Computed values

With N12-SX, we obtain for Cu<sub>2</sub>SnS<sub>2</sub>Se(110) surface [#36] (11.6 Å thick layer) a conduction band minimum below the vacuum level of 4.58 eV.

With r2SCAN, we obtain for Ni on the Ti site (6-fold site) in Ti<sub>4</sub>AlN<sub>3</sub> MAX phase (x_Ni = 12.5%) a computed electronic gap between occupied and empty levels of 0.000 eV.

Calculations on a neutral vacancy on the Sr sublattice in SrPdRhGe<sub>2</sub> [#119] (25-atom host supercell, chemical potentials taken from the elemental phases) with HSE06 (remark: doubtful: it includes the strain energy of another functional's geometry) yield an energy of formation of 3.27 eV.

Calculations on W2IrPt [P4/mmm] with r2SCAN+rVV10+SOC yield a density of states within about 0.2 eV of the Fermi energy of 0.525 states/eV per atom and a mean Fermi velocity ⟨v<sub>F</sub>⟩ of 5.008 10⁵ m/s.